[hybrid DFT (HSE06)] cubic gallium(III) arsenide, gallium-on-arsenic antisite (Ga_As), charge +1, spin 3/2, about Td symmetry, nucleus: As with 4 Ga at 2.45 to 2.46 Å, 6.94 Å from the atom with the most spin, mean of 12 alike (remark: the ground state is unsure; the isotropic part lacks core polarization; in a test radical the isotropic part was over 25% off the all-electron value): ⁷⁵As hyperfine principal component A_1 (ordered by increasing magnitude) = 0.55 MHz, intermediate-magnitude principal value of the ⁷⁵As hyperfine tensor = -0.99 MHz, ⁷⁵As hyperfine principal component A_zz (largest in magnitude) = -1.25 MHz